[DFT-LDA] Hf2PtNiGe2 [R3m]: CBM effective mass = 0.74 m_0
[SOGGA11] SrAgPO4 [Cmcm]: CBM effective mass = 0.50 m_0